Simulation summary

[rev-vdW-DF2//r²SCAN+rVV10] 4H-polytype SiC(0001̄) with a single H on each top C atom, after it has adsorbed 12.2 O per nm², reaction O(g) → O(surface), periodic surface cell, 0.98 nm² in area (remark: r2SCAN+rVV10 missed its lab check on metals; a rebuilt layer, which a real surface needn't reach; on the hexagonally stacked one of this polytype's two terraces): avg. reaction energy, zero to current coverage = -6.21 eV
[LDA] layered hexagonal (held flat) GaN with Zn on 16.7% of the cation sites and Ti on 16.7% of the cation sites, clamped to the wurtzite phase's (0001) plane at +2% biaxial strain, one quasi-random Ga32Zn8Ti8N48 cell (remark: not checked against measurements): lattice parameter a = 3.244 angstrom, lattice constant c = 4.715 angstrom